First-principles data

compound	symmetry	case	method	remark	result
beta-trisilicon tetranitride	P6_3/m, no. 176	Au interstitial, q = +1	r2SCAN	-	mean Bader charge per atom for 3 N atoms lying 2.4 Å from the defect center -2.20 e; mean Bader charge per atom for 3 Si atoms lying 2.7 Å from the defect center 3.07 e; mean Bader charge per atom for 6 N atoms lying 2.9 Å from the defect center -2.29 e; mean Bader charge per atom for 3 Si atoms lying 3.1 Å from the defect center 3.08 e
clean α-Al2O3(0001)	-	N atom (bonded to 2 C and Hf, and to Al of the surface; one of 3 alike) of intact adsorbed Hf(NEtMe)4, surface coverage 0.73 nm⁻²	r²SCAN on r²SCAN+rVV10 geometries	-	ground-state partial charge on N from Bader analysis -1.41 e; final-state partial charge on N from Bader analysis, including the charge of the core hole -1.27 e; adsorbate Bader electron gain in the core-hole state (overstates charge transfer) 0.16; full span of initial-state N 1s XPS shifts within the set of like atoms (highest − lowest) 0.11 eV
α-gallium mononitride	-	Ca substitutional on Ga, charge -1, atom: N with 3 Ga at 1.88 to 1.89 Å and 1 Ca at 2.22 Å, 2.2 Å from the defect	r2SCAN	-	ground-state q_Bader(N) -1.67 e; change in N Bader charge relative to the perfect crystal -0.06 e
bare Si(100), with buckled dimers (p(2×2))	-	N atom (bonded to 2 C and Zr) of intact adsorbed ZrCp(NMe2)3, coverage 0.85 per nm²	r²SCAN on r²SCAN+rVV10 geometries	partly dissociated, with a bond stretched by over 18%	ground-state partial charge on N from Bader analysis -1.25 e; final-state partial charge on N from Bader analysis, including the charge of the core hole -1.19 e; adsorbate Bader electron gain in the core-hole state (overstates charge transfer) 0.32
am-SiO2 with a surface OH concentration of 4.1 per nm²	-	N atom (in NH2; bonded to 2 H, and to O of the surface; accepting an H bond from O) of reacted NH (turned into NH2 (with H from the slab, on O)), surface coverage 0.69 nm⁻²	r²SCAN on r²SCAN+rVV10 geometries	one small patch, and a learned potential made the glass; the surface is metastable, as it has a lower form; other products may be lower	ground-state partial charge on N from Bader analysis -0.62 e; final-state partial charge on N from Bader analysis, including the charge of the core hole -0.78 e; adsorbate Bader electron gain in the core-hole state (overstates charge transfer) 0.53
aminated (001) surface of monoclinic HfO2 with 3.8 bridging NH2 and 3.8 bridging OH groups per nm²	-	surface N atom (bonded to 2 H and Hf, and to Si of the adsorbate; donating an H bond to O; 0.6 Å above the adsorbate-free surface's top heavy atom) beside reacted SiMe3Cl (split into C3H9Si (on N) and Cl (on Hf)), surface coverage 0.95 nm⁻²	r²SCAN on r²SCAN+rVV10 geometries	the surface is metastable, as it has a lower form; other products may be lower	ground-state partial charge on N from Bader analysis -1.66 e; final-state partial charge on N from Bader analysis, including the charge of the core hole -1.48 e
Ru(0001)-p(2×2)-O (θ = 1/4, hcp sites)	-	N atom (bonded to N and O) of intact adsorbed N2O, surface coverage 0.99 nm⁻²	r²SCAN on r²SCAN+rVV10 geometries	at best metastable, as a reacted form is lower	ground-state partial charge on N from Bader analysis 0.05 e; final-state partial charge on N from Bader analysis, including the charge of the core hole -0.40 e; adsorbate Bader electron gain in the core-hole state (overstates charge transfer) 0.98
AlN(10-10), with one NH2 on each top Al and one H on each top N	-	surface N atom (bonded to 2 H and Al, and to Al of the adsorbate; donating 2 H bonds to N; level with the adsorbate-free surface's top heavy atom) beside the adsorbed product of the step N-H* + AlMe2Cl → N-AlMeCl* + CH4, coverage 1.08 per nm²	r²SCAN on r²SCAN+rVV10 geometries	the product may have lower forms	ground-state partial charge on N from Bader analysis -1.77 e; final-state partial charge on N from Bader analysis, including the charge of the core hole -1.50 e
bare Al(111) surface	-	N atom (bonded to 2 H and C, and to Al of the surface) of intact adsorbed aniline, surface coverage 0.91 nm⁻²	r²SCAN on r²SCAN+rVV10 geometries	-	ground-state partial charge on N from Bader analysis -1.41 e; final-state partial charge on N from Bader analysis, including the charge of the core hole -1.41 e; adsorbate Bader electron gain in the core-hole state (overstates charge transfer) 0.46
bare TiN(100) surface	-	N atom (in C6H18N3Sn; bonded to 2 C and Sn, and to Ti of the surface; one of 2 alike) of reacted Sn(NMe2)4 (split into C6H18N3Sn (on Ti) and C2H6N (on Ti)), surface coverage 0.86 nm⁻²	r²SCAN on r²SCAN+rVV10 geometries	other products may be lower; the hole is probably overscreened in this small cell	final-state partial charge on N from Bader analysis, including the charge of the core hole -1.19 e; adsorbate Bader electron gain in the core-hole state (overstates charge transfer) 0.50
metal-insulator-metal stack (amorphous HfO2, TaN(001) electrodes, O excess of 4.8 atoms/nm²)	-	N atom (bonded to 5 Ta at 2.18 to 2.25 Å and 1 Hf at 2.49 Å; in the electrode's outer plane) in a stack	r2SCAN	one small model of the interface; the stack has a lower, rebuilt form	Bader partial charge q of nitrogen (ground state) -1.82 e
hydroxylated monoclinic ZrO2(-111) surface (4.5 bridging OH/nm²)	-	N atom (in C12H33HfN4; bonded to 2 C and Hf; one of 2 alike) of reacted Hf(NEtMe)4 (turned into C12H33HfN4 (with H from the slab, on O and Zr)), surface coverage 0.75 nm⁻²	r²SCAN on r²SCAN+rVV10 geometries	other products may be lower	ground-state partial charge on N from Bader analysis -1.26 e; final-state partial charge on N from Bader analysis, including the charge of the core hole -1.19 e; adsorbate Bader electron gain in the core-hole state (overstates charge transfer) 0.17
bare Ir(111) surface	-	N atom (bonded to H and 2 C, and to Ir of the surface) of intact adsorbed pyrrole, surface coverage 0.98 nm⁻²	r²SCAN on r²SCAN+rVV10 geometries	-	ground-state partial charge on N from Bader analysis -1.12 e; final-state partial charge on N from Bader analysis, including the charge of the core hole -1.18 e; adsorbate Bader electron gain in the core-hole state (overstates charge transfer) 0.75
bare NiAl(110) surface	-	N atom (bonded to 2 H and N, and to Al of the surface) of intact adsorbed N2H4, surface coverage 1.08 nm⁻²	r²SCAN on r²SCAN+rVV10 geometries	-	ground-state partial charge on N from Bader analysis -1.02 e; final-state partial charge on N from Bader analysis, including the charge of the core hole -1.10 e; adsorbate Bader electron gain in the core-hole state (overstates charge transfer) 0.39